First-principles data

When a neutral H interstitial (H_i) in hexagonal TaWV2S8 [P-6m2, hexagonal] (36-atom cell, μi = μi(pure element)) is calculated with optPBE-vdW (remark: doubtful: it includes the strain energy of another functional's geometry), the energy of formation is 0.1 eV.
We ran HSE on a neutral Na interstitial in double perovskite Cs2NaSbCl6 [Fm-3m] (30-atom cell, from the pure elements) (remark: doubtful: it includes the strain energy of another functional's geometry) and found that its energy of formation is -0.1 eV.
When a neutral Mo vacancy (site 2 of 2) in MgMo4Ir5 [P4/mmm] (40-atom cell, from the pure elements) is calculated with PET-OMat-S (machine-learned potential), the energy of formation is 2.8 eV.
We ran SevenNet-0 (machine-learned potential) on a neutral Ir-on-Al antisite (next to 3 Ir) in IrAg2CuAl4 [P3m1] (32-atom cell, from the pure elements) and found that its energy of formation is 0.7 eV.
When a neutral vacancy on the O sublattice (VO) in orthorhombic Y3CuO [Cmcm, orthorhombic] (30-atom cell, μi = μi(pure element)) is calculated with r2SCAN+rVV10, the energy of formation is 6.7 eV.
When a neutral Zn vacancy in MnCoPtZn [F-43m] (32-atom cell, from the pure elements) is calculated with GGA-PBEsol, the energy of formation is 2.5 eV.
When a neutral Mg-on-Pd antisite in MgPtPdAg [Pmmm] (32-atom cell, from the pure elements) is calculated with MACE-MPA-0 (machine-learned potential), the energy of formation is -0.3 eV.
We ran GGA-PBEsol on a neutral Ag vacancy (site 1 of 5) in Au3Ag12In [P4/mmm] (32-atom cell, from the pure elements) and found that its energy of formation is 0.9 eV.
When a neutral vacancy on the Se sublattice (VSe) (site 1 of 3) in rhombohedral cadmium selenide [R3m, rhombohedral] (24-atom simulation cell, Se-rich chemical potentials) is calculated with r2SCAN-L (remark: doubtful: it includes the strain energy of another functional's geometry), the energy of formation is 2.7 eV.
When a neutral vacancy on the vanadium sublattice (v_V) in orthorhombic Nb4VC2N3 [Amm2, orthorhombic] (50-atom cell, μi = μi(pure element)) is calculated with GGA-PBEsol, the energy of formation is 4.9 eV.
We ran HSE on a neutral In-on-Sc antisite (site 4 of 4) in YSc4InN6 [P3m1] (36-atom cell, from the pure elements) (remark: doubtful: it includes the strain energy of another functional's geometry) and found that its energy of formation is 4.8 eV.
We ran GGA-PBEsol on neutral antisite Ta on the Nb sublattice (TaNb) in trigonal Ta4Nb2C3 [P31m, trigonal] (27-atom cell, μi = μi(pure element)) and found that its energy of formation is -0.2 eV.
We ran rVV10 on a neutral Tl vacancy (site 1 of 2) in Tl2O [R-3m] (24-atom cell, O-rich) and found that its energy of formation is 0.6 eV.
When neutral antisite Te on the Mo sublattice (TeMo) (site 3 of 3) in monoclinic TaMo3Se4Te4 [Cm, monoclinic] (24-atom cell, μi = μi(pure element)) is calculated with r²SCAN (remark: doubtful: it includes the strain energy of another functional's geometry), the energy of formation is 3.7 eV.
When a neutral vacancy on the Hf sublattice (VHf) (site 1 of 2) in monoclinic Hf3PtSe8 [C2/m, monoclinic] (36-atom cell, μi = μi(pure element)) is calculated with rVV10, the energy of formation is 5.8 eV.
We ran DFT-LDA on a neutral Si interstitial in IrPtSi [F-43m] (48-atom cell, from the pure elements) (remark: doubtful: it includes the strain energy of another functional's geometry) and found that its energy of formation is -0.4 eV.
We ran r²SCAN on a neutral vacancy on the Ba sublattice (VBa) in monoclinic Ba2Pd6BSb [C2/m, monoclinic] (30-atom cell, μi = μi(pure element)) and found that its energy of formation is 3.5 eV.
We ran MACE-MPA-0 (machine-learned potential) on a neutral La vacancy in BaLa2Pt [R-3m] (28-atom cell, from the pure elements) and found that its energy of formation is 2.0 eV.
We ran DFT-LDA on neutral antisite Sb on the Te sublattice (SbTe) (site 1 of 2) in triclinic Y6Si2SbTe3 [P-1, triclinic] (36-atom cell, μi = μi(pure element)) (remark: doubtful: it includes the strain energy of another functional's geometry) and found that its energy of formation is 0.7 eV.
We ran HSE on a neutral C interstitial (C_i) in hexagonal NbWCo6 [P-6m2, hexagonal] (24-atom cell, μi = μi(pure element)) (remark: doubtful: it includes the strain energy of another functional's geometry) and found that its energy of formation is -4.0 eV.
When a neutral Ti-on-Al antisite (site 1 of 7) in Ti5Al11 [P4mm] (32-atom cell, Ti-rich) is calculated with HSE (remark: doubtful: it includes the strain energy of another functional's geometry), the energy of formation is -0.3 eV.
We ran HSE on a neutral vacancy on the Li sublattice (VLi) (site 3 of 3) in monoclinic Li2TaO3 [C2/m, monoclinic] (36-atom cell, μi = μi(pure element)) (remark: doubtful: it includes the strain energy of another functional's geometry) and found that its energy of formation is 2.1 eV.
We ran HSE on a neutral vacancy on the Zr sublattice (VZr) in cubic Sr2ZrAlO6 [Fm-3m, cubic] (40-atom cell, μi = μi(pure element)) (remark: doubtful: it includes the strain energy of another functional's geometry) and found that its energy of formation is 20.3 eV.
We ran DFT-LDA on a neutral Ni self-interstitial (Ni_i) in rhombohedral MgNi6Ga8 [R-3, rhombohedral] (30-atom cell, μi = μi(pure element)) (remark: doubtful: it includes the strain energy of another functional's geometry) and found that its energy of formation is -0.4 eV.
We ran HSE on a neutral vacancy on the Bi sublattice (VBi) in rhombohedral PbBi2S4 [R-3m, rhombohedral] (28-atom cell, μi = μi(pure element)) (remark: doubtful: it includes the strain energy of another functional's geometry) and found that its energy of formation is 4.2 eV.
When a neutral N vacancy (next to 1 Ga and 3 In) in InGaAlN3 [P63mc] (48-atom cell, from the pure elements) is calculated with HSE (remark: doubtful: it includes the strain energy of another functional's geometry), the energy of formation is 1.7 eV.
We ran r²SCAN on a neutral W self-interstitial (W_i) in orthorhombic W2TiMoSe8 [Pmm2, orthorhombic] (24-atom cell, μi = μi(pure element)) (remark: doubtful: it includes the strain energy of another functional's geometry) and found that its energy of formation is 2.6 eV.
We ran HSE on a neutral Zr interstitial in ZrP [R3m] (28-atom cell, P-rich) (remark: doubtful: it includes the strain energy of another functional's geometry) and found that its energy of formation is 6.9 eV.
When a neutral vacancy on the Ru sublattice (VRu) (next to 3 Al, 4 Nb and 1 Ti) in rhombohedral TiNb2Ru4Al [R-3m, rhombohedral] (32-atom cell, μi = μi(pure element)) is calculated with HSE (remark: doubtful: it includes the strain energy of another functional's geometry), the energy of formation is 2.0 eV.
When neutral antisite Ge on the As sublattice (GeAs) in hexagonal La2Ni2GeAs [P-6m2, hexagonal] (24-atom cell, μi = μi(pure element)) is calculated with GGA-PBEsol, the energy of formation is 1.2 eV.
We ran r²SCAN on a neutral Ag vacancy (5-fold site) in La2Ag3InAl4 [P-4m2] (30-atom cell, from the pure elements) and found that its energy of formation is 0.8 eV.
We ran GGA-PBEsol on a neutral vacancy on the Ni sublattice (VNi) (4-fold site) in tetragonal Zr2CoNi3Si4 [P-4m2, tetragonal] (40-atom cell, μi = μi(pure element)) and found that its energy of formation is 2.0 eV.